{"compound": "a-GaZnO (Ga:Zn = 1:1)", "system": "Ga atom (bonded to 4 O at 1.81 to 1.92 Å) (the 3rd highest in coupling of 6 such), sample 3, generated by quenching, no defect introduced", "method": "r2SCAN meta-GGA", "remark": "such values missed their lab check; a learned potential made the glass", "C_Q(⁷¹Ga) [MHz]": -12.3, "electric-field-gradient (EFG) asymmetry η": 0.76}